Computed values

1. O2PbSr (Pmc21, no. 26): LDA atomic volume 16.8 A^3/atom
2. CaPd2Zr (P4/mmm, no. 123): r2SCAN atomic volume 20.6 A^3/atom
3. Ca4F4SSe (C2/m, no. 12): r2SCAN max. Γ phonon freq. (computed cell) 324.9 cm-1, mixing energy relative to Ca2SF2 and Ca2SeF2 in the P-3m1 structure 4.087 meV/atom
4. Ag2Cl2CsI (P21/m, no. 11): r2SCAN εs 6.9